Calculated properties

We ran PBEsol on the band of the O-H stretch of OH bonded to two Hf (3 modes per cell) at the reacting site before the step O-H* + MoO2Cl2 → O-MoO2Cl* + HCl on hydroxylated m-HfO$_2$(001) with 7.6 bridging OH/nm² (1.1 nm² cell) (remark: such values missed their lab check in r2SCAN+rVV10) and found that its harmonic wavenumber (intensity-weighted mean) is 3712 cm-1.

When the band of the skeletal bend at C bonded to O and Ru (mixed with the skeletal bend at Ru bonded to two C and three O; torsion of OH bonded to Si; the lower in wavenumber of 2 such; one mode per cell) at the reacting site after the step O-Ru(C5H5)(CO)2* + H2O → O-Ru(OH)(CO)2* + CpH (earlier: RuCpEt(CO)2 binds at O-H and loses Et as C2H6) on SiO$_2$(101) (α-cristobalite, 4.9 single silanols/nm²) (1.6 nm² cell) is calculated with r2SCAN+rVV10 (remark: such values missed their lab check in r2SCAN+rVV10; the product may have lower forms; less sure, as it couples to atoms that were held), the harmonic wavenumber is 468 cm-1 and the harmonic wavenumber with D in place of H is 463 cm-1.

When scandium at the gallium position paired with interstitial nitrogen in hexagonal GaN (charge 0, C1 but nearly Cs symmetry, local vibrational mode: the highest of 3, mainly a stretch of N-N) is calculated with PBEsol at r2SCAN's lattice, the harmonic wavenumber is 1283 cm-1.

When the band of the antisymmetric N-C stretch of CH3 bonded to N (mixed with the rock of CH3 bonded to N; one mode per cell) at the reacting site after the step SiMe3* → SiMe2* + Me* (earlier: SiMe3(NMe2) dissociates at its bond to NMe2) on clean (0001) surface of ruthenium (1.0 nm² cell) is calculated with r2SCAN+rVV10 (remark: such values missed their lab check in r2SCAN+rVV10; the product may have lower forms), the harmonic wavenumber is 1138 cm-1.

When silicon at the zirconium position paired with interstitial oxygen in monoclinic ZrO$_2$ (charge -2, at a 3-fold site of O, C1 symmetry, local vibrational mode: the 3rd highest of 3) is calculated with r2SCAN (remark: its lab check passed, but had no case like this; may lie within the host's longitudinal optical band), the harmonic wavenumber is 844 cm-1, the harmonic wavenumber (72-site cell, one k-point) is 856 cm-1 and the harmonic wavenumber (³⁰Si in place of ²⁸Si at the defect's Si) is 837 cm-1.

When silicon at the indium position paired with an interstitial hydrogen atom in zinc-blende InP (charge 0, C3v symmetry, local vibrational mode: the 3rd highest of 7, 2-fold degenerate) is calculated with HSE06 at r2SCAN's lattice, the harmonic wavenumber (64-site cell, one k-point) is 442 cm-1.

When the band of the rock of CH3 bonded to N (the highest in wavenumber of 4 such; one mode per cell) at the reacting site after the step SiMe3(NMe2) → SiMe3* + NMe2* on clean (110) surface of molybdenum (1.1 nm² cell) is calculated with rev-vdW-DF2 (remark: such values missed their lab check in r2SCAN+rVV10; the product may have lower forms), the harmonic wavenumber is 1156 cm-1.

When the band of the W-Cl stretch of Cl bonded to Rh and W (mixed with the Rh-Cl stretch of Cl bonded to Rh and W; one mode per cell) at the reacting site after the step WCl5 → WCl4* + Cl* on clean (111) surface of rhodium (1.0 nm² cell) is calculated with rev-vdW-DF2 (remark: such values missed their lab check in r2SCAN+rVV10; the product may have lower forms), the harmonic wavenumber is 297 cm-1.

When the band of the Si-H stretch of SiH bonded to three Si (4 modes per cell) at the reacting site after the step Si-H* + MoOCl4 → Si-MoOCl3* + HCl on Si(100)-(2×1) with the dangling bond of each dimer atom saturated by H (1.2 nm² cell) is calculated with r2SCAN+rVV10 (remark: the product may have lower forms), the harmonic wavenumber (intensity-weighted mean) is 2185 cm-1, the anharmonic wavenumber (Morse estimate) is 2107 cm-1 and the harmonic wavenumber with D in place of H is 1572 cm-1.

We ran HSE06 at r2SCAN's lattice on phosphorus at the selenium position in zinc-blende ZnSe (#216) (charge -1, Td symmetry, local vibrational mode: the only one, 3-fold degenerate) and found that its harmonic wavenumber (64-site cell, one k-point) is 374 cm-1.

We ran rev-vdW-DF2 on the band of the antisymmetric Ti-O stretch of OH bonded to three Ti (2 modes per cell) at the reacting site before the step O-H* + SiMe3(NMe2) → O-SiMe3* + HNMe2 on TiN(111) terminated by a full O layer in the next N positions, with H bound to one O in three (0.9 nm² cell) (remark: such values missed their lab check in r2SCAN+rVV10; an idealized termination; less sure, as it couples to atoms that were held) and found that its harmonic wavenumber (intensity-weighted mean) is 328 cm-1.

When the band of the rock of NH2 bonded to Si (one mode per cell) at the reacting site before the step N-H* + N-HfCl3* → (N)2HfCl2* + HCl (earlier: HfCl4 binds at N-H and loses Cl as HCl) on (0001) face of beta-Si$_3$N$_4$ carrying 6.0 NH$_2$ sites and 6.0 NH sites per nm² (1.5 nm² cell) is calculated with r2SCAN+rVV10 (remark: such values missed their lab check in r2SCAN+rVV10; less sure, as it couples to atoms that were held), the harmonic wavenumber is 810 cm-1 and the harmonic wavenumber with D in place of H is 688 cm-1.

We ran r2SCAN+rVV10 on the band of the O-H stretch of weakly hydrogen-bonded OH bonded to Ga and In (one mode per cell) at the reacting site after the step O-H* + Si(OEt)4 → O-Si(OEt)3* + EtOH on a-InGaZnO$_4$ with 6.9 surface OH sites per nm² (1.2 nm² cell) (remark: such values missed their lab check in r2SCAN+rVV10; one small patch, and a learned potential made the glass; the product may have lower forms) and found that its harmonic wavenumber is 3732 cm-1 and its harmonic wavenumber with D in place of H is 2716 cm-1.

We ran PBEsol on the band of the rock of CH2 bonded to C and N (mixed with the rock of CH3 bonded to C; one mode per cell) at the reacting site after the step Ge-H* + Hf(NEtMe)4 → Ge-NEtMe* + HfH(NEtMe)3 on Ge(100)-(2×1) with the dangling bond of each dimer atom saturated by H (1.3 nm² cell) (remark: the product may have lower forms) and found that its harmonic wavenumber is 766 cm-1.

When a gain peak (mostly the symmetric C-H stretch of CH2 bonded to two C) in the infrared difference spectrum (after less before, reacting groups only, field normal to the surface, 20 cm-1 line width) of the step O-H* + Ru(EtCp)2 → O-Ru(EtCp)* + EtCpH on hydroxyl-covered (0001) face of alpha-Al$_2$O$_3$ with 15.3 bridged OH groups/nm² (1.4 nm² cell) is calculated with r2SCAN+rVV10 (remark: such values missed their lab check in r2SCAN+rVV10; the product may have lower forms), the harmonic wavenumber is 2978 cm-1.

We ran HSE06 at r2SCAN's lattice on boron at the germanium position paired with antimony at the silicon position in zinc-blende SiGe (an ordered alloy, charge 0, C3v symmetry, local vibrational mode: the 3rd highest of 3, 2-fold degenerate, in a phonon gap) (remark: its lab check passed, but had no case like this) and found that its harmonic wavenumber (64-site cell, one k-point) is 292 cm-1.

We ran r2SCAN+rVV10 on the band of the symmetric Ir-Si stretch of SiH2 bonded to three Ir (mixed with the rock of SiH2 bonded to three Ir; bend of IrH bonded to 9 Ir and Si; one mode per cell) at the reacting site before the step SiH3* → SiH2* + H* (earlier: SiH4 dissociates at its bond to H) on bare Ir(111) (1.0 nm² cell) (remark: such values missed their lab check in r2SCAN+rVV10; one H had left the Si atom beforehand, which the equation doesn't show) and found that its harmonic wavenumber is 354 cm-1.

When the band of the antisymmetric Al-N stretch of N bonded to three Al and Si (mixed with the skeletal bend at Al bonded to four N; the higher in wavenumber of 2 such; 2 modes per cell) at the reacting site after the step SiMe3(NMe2) → SiMe3* + NMe2* on adsorbate-free AlN(10$\bar{1}$0) (0.9 nm² cell) is calculated with r2SCAN+rVV10 (remark: the product may have lower forms), the harmonic wavenumber (intensity-weighted mean) is 652 cm-1 and the harmonic wavenumber with D in place of H is 577 cm-1.

When nitrogen at the oxygen position paired with nitrogen at the oxygen position in cubic Sc$_2$O$_3$ (#206) (charge +1, C2 symmetry, local vibrational mode: the only one, mainly a stretch of N-N) is calculated with r2SCAN (remark: its lab check passed, but had no case like this), the harmonic wavenumber is 1108 cm-1 and the harmonic wavenumber (¹⁵N in place of ¹⁴N at both of the defect's N) is 1071 cm-1.